Simulation summary

## Ba2Se3 in P-1, (001) surface, 19.5 Å film
DFT-LDA results
ionization energy: 4.32 eV

## TaMo3Se7Te in P3m1, neutral Se on the Mo site (site 2 of 3), 36-atom cell, from the pure elements
SG4 results
remark: doubtful: it includes the strain energy of another functional's geometry
formation energy: 4.18 eV

## K2CdSiTe4 (100) surface in I-42m, 12.7 Å film
EV93 results
electron affinity: 3.35 eV

## TaNbW2Co8 in P3m1, neutral vacancy on the W sublattice (next to 12 Co, 1 Nb and 3 Ta), 36-atom cell
DFT (PBEsol) results
density of states within about 0.4 eV of the Fermi level: 1.437 states/eV per atom
spin polarisation near the Fermi level: -5.36 %
net spin moment of the cell: 7.609 μB
largest spin moment on one atom: 0.536 μB